| Formula | Symmetry | Method | Enthalpy of formation [eV/atom] |
|---|---|---|---|
| In3SbTe2 | Immm, #71 | r2SCAN+rVV10 | -0.32 |
| Ta10Sb5As2Te | Pm, #6 | r2SCAN+rVV10 | -0.32 |
| Hg2W3MoSe6S2 | P-3m1 | r2SCAN+rVV10 | -0.61 |
| Ti3TaS4 | P-6m2, #187 | r²SCAN | -1.47 |
| CuAsTeSe | Pmc21, #26 | r2SCAN+rVV10 | -0.09 |
| CaLaAs2 | P4/mmm, #123 | r2SCAN+rVV10 | -1.39 |
| Ag2MgSnS4 | I-4, #82 | r2SCAN+rVV10 | -0.65 |
| TaW2B | I41/amd, #141 | r²SCAN | -0.44 |